Task: estimate the r2SCAN+U+rVV10 result for the (-111) surface of In2CrTiF8 (P-1) (ending in F over F and F, from the bulk band edges).
Answer: ionization energy 5.4 eV